TiRuRhIn (space group F4̄3m) was studied in DFT-HSE06, where its mean density of states in a window of roughly ±0.4 eV centred on EF equals 0.130 states/eV per atom.
Within DFT-r2SCAN, a neutral Mg-on-Pt antisite in SrMg2PtIn (space group I4mm) (25-atom cell, from the pure elements) is found to have an E_f of 2.4 eV.
LaScNi₂Si₂ (space group P3̄m1) was studied in DFT-PBEsol, where its mean density of states in a window of roughly ±0.2 eV centred on EF equals 0.498 states/eV per atom, its Hill shear modulus equals 67.29 GPa, its polycrystalline Young's modulus (Hill) equals 169.7 GPa, its C11 equals 236.0 GPa, its C12 equals 76.04 GPa and its C13 equals 67.86 GPa.
Within DFT-PBEsol, Ga_In in Pt₇In (space group Fm3̄m) (1 in every 8 substituted) is found to have a mean density of states in a window of roughly ±0.4 eV centred on EF of 1.146 states/eV per atom.
A (001)-oriented surface of CaTiF₆ (space group Fm3̄m) (8.2-Å-thick slab) was studied in SOGGA (remark: doubtful: it includes the strain energy of another functional's geometry), where its specific surface energy equals 0.3 J m-2.
Neutral As_P (site 3 of 3) in Ga₃Al₃P₅As (space group P2) (cell size N_atoms = 24) was studied in DFT-HSE06, where its theoretical largest gap near EF equals 2.060 eV and its theoretical highest occupied to lowest unoccupied eigenvalue gap equals 2.060 eV.
Ru substituting for Sr (17-fold site) in beta-Sr2SiO4 (space group P21/c) (1 in 8) was studied in DFT-HSE06, where its theoretical largest gap near EF equals 2.704 eV, its theoretical highest occupied to lowest unoccupied eigenvalue gap equals 2.704 eV, its net spin magnetic moment per cell equals 4 μB and its highest spin moment of any atom equals 2.911 μB.
Neutral V_Nb in L21 NbCo₂Al (cell size N_atoms = 32) was studied in DFT-r2SCAN (remark: doubtful), where its spin polarization P close to the Fermi level equals 39.73 %.